Simulation summary

r2SCAN-D4//ωB97X-D3(BJ) predicts that dissociative electron capture by gaseous CClI₃ to give CClI₂ + I⁻ (remark: not checked against measurements) has a thermochemical threshold energy at 0 K of -1.65 eV.